First-principles data

tetragonal Nb4NiAs [P4/mcc, #124], neutral As vacancy (VAs), 24 atoms per supercell, pure elements as reference by OFR2 (remark: doubtful: it includes the strain energy of another functional's geometry) -> defect formation enthalpy ΔH_f 1.97 eV
tetragonal Zr2Pd2Cu2GaAl [P-4m2, #115] by HSE06 -> DOS within ~0.4 eV of E_F 0.305 states/eV per atom, G_Hill 37.05 GPa, E_Hill 102.5 GPa, C11 209.4 GPa, C12 96.58 GPa, C13 132.3 GPa
orthorhombic SrPbZr2Se6 [Pmn21, #31] by HSE06 (remark: doubtful: it includes the strain energy of another functional's geometry) -> mixing energy relative to SrZrSe3 and PbZrSe3 in the Pnma structure 20.20 meV/atom
triclinic Sr8Si3GeO16 [P1, #1] by SevenNet-0+D3(BJ) (machine-learned potential) -> formation energy -3.05 eV atom⁻¹
monoclinic LiVTiSe4 [Cm, #8], (010) slab, thickness t = 3.5 Å by HISS -> magnetic moment 0.29 Bohr magnetons per atom
Au2Ag [I4/mmm], (001) surface, 12.3 Å film by r2SCAN+SOC (remark: doubtful: the k-mesh, or the interpolation on it, may be too coarse) -> DOS within ~0.2 eV of E_F 0.284 states/eV per atom
Cd5Zn2S6Se [R3m], neutral Cd-on-Zn antisite (next to 4 S), 42-atom cell by HISS -> calculated largest gap near E_F 2.595 eV, calculated HOMO-LUMO gap 2.595 eV
tetragonal Fr4OCl2 [I4/mmm, #139], (100) slab, thickness t = 14.5 Å by HSE06 -> calculated minimum direct band gap 1.320 eV